DFT results

compound & space group & theory & mean linear thermal expansion at 300 K in the full quasi-harmonic approximation by PBEsol [10⁻⁶/K] \\
\hline
LaCr2B6 & Immm & PBEsol, fully quasi-harmonic & 5.9 \\